At the PET-OMat-S (machine-learned potential) level, ordered Ta0.5Nb0.5P (No. 187) shows a lowest zone-center optical phonon frequency (negative if imaginary) of 107.0 cm^-1.
At the GGA-PBE level, a 2D sheet of BN shows a lowest zone-center optical phonon frequency (negative if imaginary) of 804.1 cm^-1.
According to rigid-ion Morse (force field), TiSiO4 (No. 65) (ε_biax = +1% in the (001) plane) has a lowest zone-center optical phonon frequency (negative if imaginary) of 85.29 cm^-1.
According to PET-MAD-S 1.6 (machine-learned potential), Nb4CP3 (No. 156) has a lowest zone-center optical phonon frequency (negative if imaginary) of 51.99 cm^-1.
At the r²SCAN+rVV10 level, ordered SnS0.5Se0.5 (No. 31) shows a lowest zone-center optical phonon frequency (negative if imaginary) of 37.80 cm^-1.
According to LDA, PbSnO2 (P4mm) (+3.6% biaxial strain in the (001) plane, other dimensions held) has a lowest zone-center optical phonon frequency (negative if imaginary) of 95.62 cm^-1.
According to GGA-PBEsol, HfTaN2 (No. 187) (at p = 4 GPa) has a lowest zone-center optical phonon frequency (negative if imaginary) of 121.7 cm^-1.
According to LDA, In3Sn2 (No. 69) has a lowest zone-center optical phonon frequency (negative if imaginary) of 12.35 cm^-1.
At the r²SCAN level, Al6PAs2Sb3 (No. 156) shows a lowest zone-center optical phonon frequency (negative if imaginary) of 38.86 cm^-1.
According to r²SCAN, a 2D sheet of TiSe2 (-3% equibiaxial in-plane strain) has a lowest zone-center optical phonon frequency (negative if imaginary) of 130.4 cm^-1.
According to Stillinger-Weber (force field), Zn4SSeTe2 (No. 156) has a lowest zone-center optical phonon frequency (negative if imaginary) of 49.31 cm^-1.
According to GGA-PBEsol, KZnBi (P4/nmm) has a lowest zone-center optical phonon frequency (negative if imaginary) of 20.95 cm^-1.
According to PET-OMat-S (machine-learned potential), MoCSi (No. 107) ((001)-plane biaxial strain: +1.6%, cell clamped out of plane) has a lowest zone-center optical phonon frequency (negative if imaginary) of 173.8 cm^-1.
According to PET-MAD-S 1.6+D3(BJ) (machine-learned potential), BiSbSeTe2 (No. 160) has a lowest zone-center optical phonon frequency (negative if imaginary) of 40.17 cm^-1.
At the GGA-PBE level, a sheet of MoSeTe (+4.8% biaxial strain in its plane) shows a lowest zone-center optical phonon frequency (negative if imaginary) of 128.2 cm^-1.
According to rVV10, TiSSe (No. 156) (with the lattice vectors of HfSSe) has a lowest zone-center optical phonon frequency (negative if imaginary) of -31.97 cm^-1.
According to PET-OMat-S+D3(BJ) (machine-learned potential), Al2NP (No. 160) has a lowest zone-center optical phonon frequency (negative if imaginary) of 162.9 cm^-1.
At the MACE-MPA-0 (machine-learned potential) level, HfMo2N3 (No. 164) shows a lowest zone-center optical phonon frequency (negative if imaginary) of 61.71 cm^-1.
At the r²SCAN level, InAlPSb (No. 115) (with the lattice vectors of InAlAsSb) shows a lowest zone-center optical phonon frequency (negative if imaginary) of 52.65 cm^-1.
According to SevenNet-0 (machine-learned potential), ordered Hf0.5Ti0.5O2 (No. 119) has a lowest zone-center optical phonon frequency (negative if imaginary) of -141.9 cm^-1.
At the GGA-PBE level, NaMgSb (P4/nmm) (-3.6% biaxial strain in the (001) plane, other dimensions held) shows a lowest zone-center optical phonon frequency (negative if imaginary) of 74.93 cm^-1.
According to SevenNet-0 (machine-learned potential), Ga2NP (No. 156) has a lowest zone-center optical phonon frequency (negative if imaginary) of 83.51 cm^-1.
At the SevenNet-l3i5 (machine-learned potential) level, YSi2VO8 (No. 119) shows a lowest zone-center optical phonon frequency (negative if imaginary) of -261.3 cm^-1.
At the MACE-MPA-0+D3(BJ) (machine-learned potential) level, NaBiHf2O6 (No. 121) shows a lowest zone-center optical phonon frequency (negative if imaginary) of -150.6 cm^-1.
At the MACE-MPA-0 (machine-learned potential) level, TlGaSeTe (Fmmm) shows a lowest zone-center optical phonon frequency (negative if imaginary) of -27.17 cm^-1.
At the PET-OMat-S (machine-learned potential) level, MgNi2O3 (No. 164) (ε_biax = -2% in the (0001) plane) shows a lowest zone-center optical phonon frequency (negative if imaginary) of 164.0 cm^-1.
At the MACE-MPA-0 (machine-learned potential) level, Li2LaAl (No. 225) shows a lowest zone-center optical phonon frequency (negative if imaginary) of 156.6 cm^-1.
According to MACE-MPA-0 (machine-learned potential), ordered Sn0.5Ge0.5Te2 (No. 65) (remark: doubtful: it relaxed to a cell whose proportions differ from the given one's by over 8%) has a lowest zone-center optical phonon frequency (negative if imaginary) of -53.43 cm^-1.
According to PET-OMAD-S (machine-learned potential), zinc-blende HgSe (No. 216) (ε_biax = -0.75% in the (001) plane) has a lowest zone-center optical phonon frequency (negative if imaginary) of 124.9 cm^-1.
At the GGA-PBEsol level, ordered Ge0.25Si0.75 (No. 12) (at p = 3 GPa) shows a lowest zone-center optical phonon frequency (negative if imaginary) of 82.30 cm^-1.
According to GGA-PBEsol, MgSiP2 (No. 156) (with the lattice vectors of MgSiAs2) has a lowest zone-center optical phonon frequency (negative if imaginary) of 89.77 cm^-1.
At the GGA-PBE level, ordered Ga0.4Al0.6P (No. 119) (at p = 1.5 GPa) shows a lowest zone-center optical phonon frequency (negative if imaginary) of 85.46 cm^-1, a mean electronic dielectric constant ε∞ of 9.000 and a long-wavelength index of refraction (isotropic average) of 3.000.